Calculated properties

According to PBEsol, Ni₃Mn₃Fe₂ [Pmmm] (remark: doubtful) has an average volume per atom of 11 Å³ per atom. At the SevenNet-l3i5 (machine-learned potential) level, CuNi₃Co₄ [Pmmm] (at 2 gigapascals) shows an average volume per atom of 11 Å³ per atom.